First-principles data

| Crystal | Symmetry | Method | Result | experimental value |
|---|---|---|---|---|
| CrB-type GaSc | - | r2SCAN | density 4.78 g cm⁻³; density of states at the Fermi level 0.66 per eV per atom | - |
| ferruccite (BF<sub>4</sub>Na) | Cmcm | PBEsol, of the electrons alone, at long wavelengths | optical refractive index 1.335; Δn 0.009 | refractive index = 1.301 (at 589 nm, least principal value) |
| orthorhombic CsCu<sub>4</sub>P<sub>2</sub> | Cmmm | r2SCAN | heat of formation -0.24 eV per atom | - |
| rhombohedral F<sub>6</sub>InSb | R-3 | a symmetry test for piezoelectricity | abs(d<sub>33</sub>) 0.0 pC/N; max. k_t² 0.0 %; maximum longitudinal piezoelectric charge constant 0.0 pC/N; max. longitudinal piezoelectric e coefficient 0.00 C/m2; max. g<sub>33</sub> over all orientations 0 mV m/N; hydrostatic charge constant (d<sub>h</sub>) 0.0 pC/N | - |
| double perovskite MgO<sub>6</sub>Sr<sub>2</sub>Te | I4/m | HSE06 | total magnetic moment per atom 0.00 μ_B/atom | - |
| tetragonal Cl<sub>2</sub>F<sub>2</sub>Te | P-42<sub>1</sub>m | r2SCAN+D4 | density 3.45 g cm⁻³; energy relative to the most stable decomposition products 34 meV/atom | - |
| orthorhombic BrN<sub>2</sub>Nb<sub>3</sub>O<sub>4</sub> | Pmm2 | r2SCAN+rVV10 | density 4.80 g cm⁻³; energy relative to the most stable decomposition products 324 meV/atom; energy of cohesion 6.14 eV per atom | - |
| cubic LiPdTiTl | F-43m | r2SCAN | heat of formation -0.32 eV per atom | - |
| TlOCl | R-3m | r2SCAN+rVV10 | V/N 18.8 Å^3/atom | - |
| monoclinic AlS<sub>4</sub>Si | C2/m | the learned potential PET-MAD, at its own relaxed structure and not DFT's | mean atomic volume of the MLFF-optimized structure 25.23 Å^3/atom; MLIP formation energy (MLIP-relaxed structures) -0.760 eV per atom; ML-potential decomposition energy (negative if stable, all structures relaxed with the same potential) 138 meV/atom | - |
| PbLa3BiO4(SO4)S2 | Cc | HSE06 | calculated E<sub>g</sub> 1.44 eV | - |
| rhombohedral ordered CsBr<sub>0.5</sub>Cl<sub>2.5</sub> | R-3m | r2SCAN+rVV10 | calculated min. direct gap 2.76 eV | - |